* PtSSe [Cm], isolated sheet, 2-layer: HISS (remark: doubtful: this k-mesh is coarse for a metal) IP 6.2 eV
* InMnF3 [Ama2], (100) surface, 4.1 Å film: r2SCAN (remark: not the ground state) IP 5.7 eV
* SrIrGaO6 (11-20) surface [P312], 10.3 Å thick layer: LDA IP 6.0 eV
* Cs2Se (010) surface [Fdd2], 9.6 Å thick layer: r2SCAN IP 2.7 eV
* CsPdBr3 (010) surface [C2/m], 5.4 Å thick layer: HSE06 IP 7.2 eV
* Na2ZrCl6 [R-3], sheet, 1 layer: MS-PBEl IP 8.4 eV
* KTaO3 (11-20) surface [R-3], 10.9 Å thick layer: r²SCAN+SOC IP 6.8 eV
* Ba2MgB2S6 (100) surface [C2/m], 14.9 Å thick layer: PBEsol IP 4.2 eV
* Hf2ZrS4Se2 [C2], isolated sheet, 2-layer: HSE06+D3 IP 6.7 eV
* LiF2H (10-10) surface [R-3m], 4.3 Å thick layer: HSE06 IP 9.1 eV
* NaAuSe2 (010) surface [P21/c], 12.5 Å thick layer: HISS IP 5.7 eV
* Ag3MnF7 (010) surface [Cm], 10.6 Å thick layer: PBEsol IP 6.1 eV
* MgZrNi2Bi2 (110) surface [I-42d], 10.9 Å thick layer: r²SCAN+rVV10 IP 4.0 eV
* Ba3Cu2O5 [Immm], (010) surface, 4.0 Å film: HSE12s+SOC (remark: doubtful: this k-mesh is coarse for a metal) IP 3.4 eV
* Pb2SnS3 [Pmmn], (010) surface, 18.6 Å film: revTPSS IP 4.2 eV
* In2Ga2BAs5 (100) surface [I-4m2], 4.0 Å thick layer: HSE06 IP 5.1 eV